Calculated properties

| formula | space group | case | functional | remark | calculated band gap [eV] | experiment |
|---|---|---|---|---|---|---|
| HfFe2Pd9 | P4/mmm | under biaxial strain of +2% in the (110) plane | mTASK | - | 0.00 | - |
| Ca2TiO4 | P4122 | uniaxially strained by +1% along [001] | HSE06 | - | 4.93 | - |
| SnVMoS6 | P3m1 | pressurized to 3 GPa | HSE06 | - | 0.00 | - |
| In4CuO7 | C2/m | pressurized to 4 GPa | PBEsol+DMFT | - | 0.00 | - |
| ZnRhSi2 | Pmmn | - | HSEsol | - | 0.00 | - |
| Cs3SO4Br | P-43m | - | PBEsol+D3 | - | 3.70 | - |
| Ag2MoBr6 | R-3 | uniaxial [11-20] strain of +1%, laterally clamped | rev-vdW-DF2 | - | 0.00 | - |
| HfWSe4 | P2/m | - | rVV10 | - | 0.00 | - |
| MgHg5Se2Te4 | P3m1 | - | rev-vdW-DF2 | - | 0.00 | - |
| Ir3Co | I4/mmm | - | HSE06 | - | 0.00 | - |
| VCrP8 | C2 | - | HSE06 | - | 0.00 | - |
| antifluorite Mg2Ge | Fm-3m | +2% biaxial strain in the (111) plane | HSE06 | - | 0.42 | unstrained Mg2Ge (Fm-3m): band gap = 0.55 eV (polycrystal, thermal gap, extrapolated to 0 K) |
| MgBeCd4S6 | Cm | on the lattice of MgBeHg4S6 | r2SCANh | - | 2.88 | - |
| Sc2YAlN4 | Cm | using the Sc2InAlN4 cell parameters | HSEsol | - | 1.13 | - |
| C7H8Se | P21 | pressurized to 2 GPa | DD-r2SCANH | - | 5.24 | - |
| InGa2BSb4 | P-4m2 | - | HSE12 | - | 0.46 | - |
| BaCa4Bi2O2 | Pmm2 | - | HSE06 | - | 0.93 | - |
| Cu2HgSiSSe3 | Cm | - | PBE0 | - | 1.73 | - |
| Pt4NiAl2Ge3 | Amm2 | - | HSE06 | - | 0.00 | - |
| Ga3AlPAs3 | Pmm2 | using the Ga3AlPSb3 cell parameters | vdW-DF2 | - | 0.00 | - |
| PtNi2Ge4 | R-3m | - | optPBE-vdW | - | 0.00 | - |
| CsRb2PO4 | I-42m | - | HSE06 | - | 5.04 | - |
| Pd2Bi | Cmc21 | on the lattice of Pd2Sb | PBEsol | - | 0.00 | unstrained Pd2Bi (B8_1, P63/mmc): band gap = 0 eV (a metal, no gap) |
| CaNiPt3S5O3 | Cm | - | HSE06 | not the ground state | 1.41 | - |
| Mo4AlGeC2 | P-6m2 | under biaxial strain of +1.2% in the (10-10) plane | HSEsol | - | 0.00 | - |
| Zr2FeZn3 | P63/mmc | - | optB86b-vdW | - | 0.00 | - |
| CeBiTe | P4/nmm | under biaxial strain of -4.5% in the (100) plane | HSEsol | - | 0.00 | - |
| MoNi2Si2 | I4/mmm | - | HSE06 | - | 0.00 | - |
| CdMoF6 | R-3 | -1.6% biaxial strain in the (0001) plane | r2SCAN | - | 0.56 | - |
| Ga4B3P7 | R3 | - | r2SCAN | - | 1.53 | - |
| V4C2InSn | P-6m2 | using the V4C2SnGe cell parameters | HSE06 | - | 0.00 | - |
| In2B2As3Bi | Fmm2 | - | HSE06 | - | 0.00 | - |